{"compound": "TlNaBa2I6", "space_group": "P4/mmm, no. 123", "method": "DFT-PBEsol", "electron effective mass m* [mₑ]": 0.62}
{"compound": "TaNbO5", "space_group": "P2/m, no. 10", "method": "DFT-PBEsol", "atomic volume [A^3/atom]": 12.3}
{"compound": "HfNb5N6", "space_group": "C2/m, no. 12", "system": "ε_[100] = +1.5%, uniaxial", "method": "DFT-PBE", "electronic density of states near the Fermi level (within about 0.4 eV) [states/eV per atom]": 0.372, "ΔE vs. the undeformed cell [meV per atom]": 2.319, "uniaxial stress (tension positive) [GPa]": 4.431}
{"compound": "TaWMoS6", "space_group": "P3m1, no. 156", "system": "biaxially strained by +1.5% in the (0001) plane", "method": "rVV10", "atomic volume [A^3/atom]": 19.3}
{"compound": "TaMoS4", "system": "sheet", "method": "DFT-PBEsol", "work function φ [eV]": 5.96}
{"compound": "Ru3Pd2Ge2Si3", "space_group": "Cmmm, no. 65", "method": "r2SCAN+D3(BJ)", "E_form [eV/atom]": -0.32}
{"compound": "CoPtNi3Al3", "space_group": "Pm", "method": "SevenNet-0 (machine-learned potential)", "atomic volume [A^3/atom]": 12.2}
{"compound": "La3YO6", "space_group": "P3m1, no. 156", "method": "LAK", "remark": "doubtful", "harmonic mean of the directional hole effective masses [mₑ]": 2.496}
{"compound": "TiHfCo2Si2", "space_group": "P21/m, no. 11", "method": "PET-OMat-S (machine-learned potential)", "atomic volume [A^3/atom]": 13.8}
{"compound": "rock salt titanium monocarbide", "space_group": "Fm-3m, no. 225", "method": "DFT-PBEsol", "remark": "without LO-TO splitting", "highest optical phonon frequency at Γ [cm^-1]": 541}
{"compound": "Sc5C3N", "space_group": "P63mc, no. 186", "method": "DFT-PBEsol", "volumetric mass density [g/cc]": 3.324, "nearest-neighbor distance averaged over all atoms [angstrom]": 2.131, "lattice parameter a [angstrom]": 3.718, "lattice parameter c [angstrom]": 22.94, "d_avg (Sc site to first-shell neighbours) [angstrom]": 2.160}
{"compound": "InB2N2P", "space_group": "P3m1, no. 156", "method": "r2SCAN+D4", "electronic density of states near the Fermi level (within about 0.2 eV) [states/eV per atom]": 0.122}
{"compound": "HgMg3S3Se", "space_group": "P3m1, no. 156", "method": "DFT-PBEsol", "ΘD (elastic) [K]": 236.5}
{"compound": "Ga2TeSe", "space_group": "R3m, no. 160", "system": "biaxially strained by +1% in the (0001) plane", "method": "PBE+D3(BJ)", "ΔE vs. the undeformed cell [meV per atom]": 1.414, "mean biaxial stress (tension positive) [GPa]": 0.856}
{"compound": "GeSi13", "space_group": "R3m, no. 160", "system": "biaxially strained by +1% in the (0001) plane", "method": "GFN1-xTB (tight binding)", "harmonic mean of the directional hole effective masses [mₑ]": 0.304}
{"compound": "HfZr2SiO8", "space_group": "Amm2, no. 38", "method": "r2SCAN+rVV10", "remark": "doubtful", "harmonic mean of the directional hole effective masses [mₑ]": 2.189}
{"compound": "Ag5AuSn2", "space_group": "Pm, no. 6", "method": "PET-OMat-S (machine-learned potential)", "polycrystalline shear modulus in the Voigt-Reuss-Hill approximation [GPa]": 16.64, "Young's modulus (Voigt–Reuss–Hill average) [GPa]": 46.40}
{"compound": "GeAlAsSe", "space_group": "P4/mmm, no. 123", "method": "DFT-r2SCAN", "atomic volume [A^3/atom]": 19.9}
{"compound": "SrPd2As2", "space_group": "I4/mmm, no. 139", "system": "under 2 GPa", "method": "DFT (LDA)", "remark": "without LO-TO splitting", "highest optical phonon frequency at Γ [cm^-1]": 236}
{"compound": "Cu4In3AlO8", "space_group": "P2/m, no. 10", "system": "under 2 GPa", "method": "DFT-r2SCAN", "atomic volume [A^3/atom]": 12.6}
{"compound": "KBiSn2O6", "space_group": "Amm2", "system": "-1% uniaxial strain along [010]", "method": "DFT-PBE", "lattice parameter a [angstrom]": 8.276, "b lattice parameter [angstrom]": 5.754, "lattice parameter c [angstrom]": 5.945, "volumetric mass density [g/cc]": 6.821, "nearest-neighbor distance averaged over all atoms [angstrom]": 2.151, "minimum first-shell coordination distance d_min of K [angstrom]": 2.877}
{"compound": "PZT 50/50", "space_group": "Pmm2, no. 25", "system": "biaxially strained by -0.5% in the (100) plane", "method": "MACE-MPA-0 (machine-learned potential)", "remark": "doubtful: it relaxed to a cell whose proportions differ from the given one's by over 8%", "atomic volume [A^3/atom]": 14.6}
{"compound": "rock salt lead(II) selenide", "observed": "longitudinal speed of sound 3220 m/s (NaCl type), transverse speed of sound 1750 m/s (300 K, ultrasonic pulse-echo), Debye temperature 138 K (200 K, calorimetric)", "method": "DFT (LDA)", "polycrystalline longitudinal elastic wave velocity vl [km/s]": 3.430, "vt (polycrystal) [km/s]": 1.932, "ΘD (elastic) [K]": 212.2}
{"compound": "NiBr2", "space_group": "R-3m", "system": "+1.6% biaxial strain in the (0001) plane", "method": "vdW-DF-C09", "remark": "doubtful: differences from other cells or methods may come from unequal k-meshes, smearings or other settings; without LO-TO splitting", "highest optical phonon frequency at Γ [cm^-1]": 198}